Compound & Space group & Theory & Result \\
\hline
Y$_3$Sc$_3$Ta$_2$O$_{14}$ & C2, #5 & MACE-MPA-0 (machine-learned potential) & E$_f$ -3.49 eV per atom \\
VRh & Pmma, #51 & N12 & average DOS within approximately ±0.4 eV of the Fermi level 1.175 states/eV per atom \\